We ran r²SCAN on the Mg-Pd-Cu compound MgPd2Cu2 (space group C2/m) and found that its unscreened free-electron (Drude) plasma energy is 6.59 eV, its lowest bare plasma energy over all polarisations is 6.44 eV, its −ε1/ε2 at 633 nm is 0.51, its absorptance averaged over the solar spectrum in the opaque limit is 31 %, its light transmittance τv of a 10 nm layer is 32 % and its bandwidth of hyperbolic dispersion is 0.00 eV.
We ran r²SCAN on the Mn-Pd-Ag compound MnPd2Ag (space group P4/mmm) and found that its ε″ (interband, 0.5 eV) is 43, its ε″ (interband, 0.75 eV) is 64, its ε″ (interband, 1 eV) is 39, its ε″ (interband, 1.25 eV) is 35, its ε″ (interband, 1.5 eV) is 29 and its ε″ (interband, 2 eV) is 25.
When the Ca-In compound CaIn3 (space group P63/mmc) is calculated with r²SCAN, the crystal density is 6.16 g cm⁻³.
We ran r²SCAN on MgGa2Sn2 (space group P4/mbm) and found that its R(450 nm) is 86 %, its R(550 nm) is 84 %, its R(633 nm) is 83 % and its R(650 nm) is 83 %.
We ran r²SCAN on the Zr-Rh-Zn compound Zr5Rh6Zn (space group Immm) and found that its real part of the dielectric constant at a wavelength of 633 nm is 1.6 and its imaginary permittivity ε″ at 633 nm is 12.
When the rubidium plutonium bromide RbPu2Br6 (space group P-31m) is calculated with r2SCAN+U, the ΔE_hull is 0.0 meV atom⁻¹ and the crystal density is 4.68 g cm⁻³.
When Sc5Sb2As2 (space group Cmce) is calculated with r²SCAN, the volume is 21.9 Å³ per atom.
We ran HSE06 on the lithium chromium niobium oxide Li2Cr3NbO8 (space group P63mc) and found that its computed minimum direct energy gap is 3.54 eV.